DFT results

## bare wurtzite ZnO(10-10), ordered monolayer of the alcohol C18H38O (R-OH → RO* + H*, R = octadecyl, H* on a surface anion), 3.98 molecules per nm², 2 per cell
rev-vdW-DF2 results
remark: protons moved, so the layer isn't quite the equation's product
count of tail torsion angles in the gauche state: 0 per cell
mean number of surface anchoring bonds: 1 per molecule
average O(molecule)–Zn(surface) bond distance: 1.98 Å

## wurtzite AlN (P63mc), Cr on Al's site, net spin 1 μB at charge +2 and 2 μB at charge +1
HISS results
mass-weighted displacement ΔQ between charge states +2 and +1: 0.85 amu^½ Å
maximum atomic displacement between charge states +2 and +1: 0.08 Å

## anatase O2Ti, Mn substitutional on Ti, net spin 2 μB at charge +1 and 3 μB at charge 0
DD-r²SCAN results
remark: the same atoms are lower as another defect; the spin is unsure; may be a broken-symmetry spin state; the host also self-traps holes; such values missed their lab check
Franck-Condon photoionization energy for hole release from charge +1: 2.28 eV

## ordered Hf0.5Zr0.5O2 (No. 7), complex formed by an Al substitutional on Zr and a Ti substitutional on Hf, polar orthorhombic phase, Hf and Zr in alternate (001) planes, charge 0, spin 1/2, about C1 symmetry, nucleus: Zr with 7 O at 2.03 to 2.30 Å, 3.69 Å from the atom with the most spin
hybrid DFT (HSE06) results
remark: a lower, rearranged state exists; the isotropic part is numerically unsure by about 3 MHz; the isotropic part lacks core polarization
zirconium-91 principal hyperfine coupling (smallest in magnitude): 1.79 MHz
⁹¹Zr hyperfine interaction tensor eigenvalue of second-largest magnitude: 1.95 MHz
A(⁹¹Zr) principal value (largest in magnitude): 2.25 MHz

## Si0.5Ge0.5(100)-(2×1):H (one H per dimer atom), etch step (*Ge)(*Si)GeH2 + H(g) → (*Ge)GeH3 + *Si• (H• breaking the Ge-Si back bond, from the Ge side; once the site has reacted with 1 H2), at a site with one Ge that starts bonded to H at 1.53, H at 1.54, Si at 2.39 and Ge at 2.43 Å, whose 2.39 Å bond breaks, 1.22 nm² cell
HSE06-D3(BJ)//r²SCAN+rVV10 results
remark: not checked against measurements; one random arrangement of the alloy
E_rxn (product minus isolated reactants): -0.90 eV

## 4H-CSi (No. 186), complex formed by a Mg substitutional on Si and a P substitutional on Si, 4H polytype, charge +1, spin 1, on the quasi-cubic site of Si and the quasi-cubic site of Si, about C1 symmetry, nucleus: C with 4 Si at 1.88 to 1.90 Å, 2.88 Å from the atom with the most spin
hybrid DFT (HSE06) results
smallest-magnitude principal value of the ¹³C hyperfine tensor: 1.86 MHz
middle principal component of the carbon-13 HFC tensor (ordered by magnitude): 2.09 MHz
largest-magnitude principal value of the ¹³C hyperfine tensor: 14.4 MHz
part of the ¹³C hyperfine constant a_iso due to core-electron spin polarization: -4.66 MHz

## Ge(110) with adsorbed H covering the rest of the surface, band of the bend of GeH bonded to three Ge (4 modes per cell) beside the reacting site before the step B2H6(g) → BH3* + BH3(g) (at two bonded surface atoms (bare Ge and bare Ge)), 1.4 nm² cell
DFT-PBEsol results
mean harmonic wavenumber weighted by IR intensity: 541 cm⁻¹

## zinc-blende SZn (No. 216), complex formed by an Ag substitutional on Zn and a Zn vacancy, in its lowest form at each charge
HSEsol results
remark: the pair may not be bound; not checked against measurements
relaxation volume in charge state -3 with the Fermi level at the valence band maximum: -1.6 Å3
Ω_rel for q = -3 with E_F at the conduction-band minimum: -29.6 Å3
lowest (most negative or least positive) strain derivative of the formation energy among defect orientations, (001) biaxial tension, charge state -3, Fermi level at the valence band maximum: 3 meV/%
maximum dE_f/dε over defect orientations for biaxial tensile strain in the (001) plane, q = -3, E_F at the VBM: 13 meV/%
minimum ∂E_form/∂ε over orientations, uniaxial tension along [110] with lateral relaxation, charge state -3, Fermi level at E_v: -1 meV/%
formation energy change per unit tensile strain under [110] uniaxial stress, highest value over orientations, q = -3, E_F at the valence band maximum: 7 meV/%

## diffusion of the interstitial N along the coincidence interface of NiAl(110) with N-terminated wurtzite AlN(000-1), matched at 8:11 surface cells, rotated by 12.4°, AlN strained by 3.7% and -2.7%
DFT-PBEsol results
remark: the same calculation in r2SCAN missed its lab check; an idealized interface
ΔE_m ([001]): 1.90 eV
ΔE_m ([1-10]): 1.90 eV
lowest activation energy for migration along the boundary minus that in the bulk: 1.39 eV
migration barrier in the easiest direction minus the bulk's, plus the segregation energy: -0.63 eV

## fluorinated monoclinic HfO2(001), with 7.6 bridging F per nm², Br atom (bonded to H, and to Hf of the surface) of intact adsorbed HBr, coverage 0.95 per nm²
r²SCAN ΔSCF on r²SCAN+rVV10 geometries results
remark: its lab check passed, but had no case like this; one of several forms of this termination; the surface is metastable, as it has a lower form; at best metastable, as a reacted form is lower
E_B(Br 3d5/2) (adsorbate-free surface E_vac = 0, calibrated to one experimental line): 76.99 eV

## Al3Ni2 (No. 164), Cu diffusion by exchange with a vacancy, on Al's site, paired with a vacancy of Al
RPBE on r²SCAN geometries results
remark: not checked against measurements; the host rearranges differently round the pair and the lone vacancy; in the lowest pair an atom of Ni has filled the Al vacancy and left its own site empty
solute–vacancy binding enthalpy at 0 K (positive when the pair is bound): 0.13 eV

## luzonite-type Ga0.75Al0.25As, K substitutional on Al, an ordered alloy
hybrid DFT (HSE06) results
nearest-neighbour K–As distance, charge state -2: 2.89 Å
off-center displacement of K (charge state -2): 0.89 Å